We ran HSE06 on carbon on the oxygen site (CO) in cubic yttrium oxide (space group Ia-3) (remark: further charges may be stable) and found that its acceptor ionization energy (0/−) is 3.44 eV, its (0/−) defect level below the bottom of the conduction band is 2.21 eV, its (−/2−) defect level above the top of the valence band is 4.17 eV and its (−/2−) defect level below the bottom of the conduction band is 1.48 eV. We ran r2SCAN on a (1 0 1) slab of ordered YMg0.2Zn0.8 (space group P4/mmm) (terminated by YZn over YZn and YMg) and found that its tensile surface stress τ averaged over in-plane directions is 0.8 N/m. When LaMo2SbO9 (space group C2/c) is calculated with r2SCAN, the average volume per atom is 17.1 Å³ per atom. We ran r2SCAN+rVV10 on a disordered solid solution of ZnTeSe (37.8% Se) (space group F-43m) and found that its heat of formation is -0.63 eV per atom. When ruthenium on the cadmium site (RuCd) in zinc-blende cadmium telluride is calculated with r2SCAN+rVV10 with HSE06 band edges, the (2+/+) defect level above the top of the valence band is 0.25 eV, the (2+/+) defect level below the bottom of the conduction band is 1.32 eV, the (+/0) defect level above the top of the valence band is 0.70 eV, the donor ionization energy (+/0) is 0.88 eV, the acceptor ionization energy (0/−) is 1.10 eV and the (0/−) defect level below the bottom of the conduction band is 0.47 eV. We ran r2SCAN with HSE06 band edges on Ti vacancy in karrooite (MgTi2O5) (space group Cmcm) (in the growth that favours it most) (remark: further charges may be stable) and found that its defect formation energy ΔHD,q (q = +2, EF = EV) is 4.13 eV, its defect formation energy ΔHD,q (q = +1, EF = EV) is 4.71 eV, its defect formation energy ΔHD,q (q = 0, EF = EV) is 5.92 eV, its defect formation energy ΔHD,q (q = -1, EF = EV) is 7.52 eV, its defect formation energy ΔHD,q (q = -2, EF = EV) is 9.73 eV and its defect formation energy ΔHD,q (q = -3, EF = EV) is 12.19 eV. We ran r2SCAN+rVV10 with HSE06 band edges on a selenium-on-cadmium antisite (SeCd) in HgCd2Se3 (space group Cc) (site 4a at 0.5 0.08 0.5) (remark: further charges may be stable) and found that its (2+/+) defect level above the top of the valence band is 0.16 eV, its (2+/+) defect level below the bottom of the conduction band is 0.77 eV, its (+/0) defect level above the top of the valence band is 0.43 eV and its donor ionization energy (+/0) is 0.50 eV. When Sr2MnO3Cl (space group P4/nmm) is calculated with r2SCAN, the magnetization is 0.42 T and the spin polarization P at the Fermi energy is 100 %. We ran r2SCAN on the (011) surface of Ta2NbW3Mo6 (space group Immm) (ending in half a plane of Nb over Mo) and found that its tensile surface stress τ averaged over in-plane directions is 3.0 N/m. When a random alloy of Y3.75Er1.25Si3 (space group P63/mcm) is calculated with r2SCAN, the heat of formation is -0.79 eV per atom. We ran r2SCAN+rVV10 on a disordered solid solution of MgTeSe (75% Se) (space group P63mc) and found that its average nearest-neighbor distance d(Mg–Te) is 2.76 Å and its average nearest-neighbor distance d(Mg–Se) is 2.58 Å. When a native oxygen interstitial (O_{i}) in beta-lead(II) oxide (space group Pbcm) is calculated with r2SCAN+rVV10 with HSE06 band edges, the (2+/0) defect level above the top of the valence band is 0.65 eV, the (2+/0) defect level below the bottom of the conduction band is 2.31 eV, the (0/2−) defect level above the top of the valence band is 1.76 eV and the (0/2−) defect level below the bottom of the conduction band is 1.19 eV.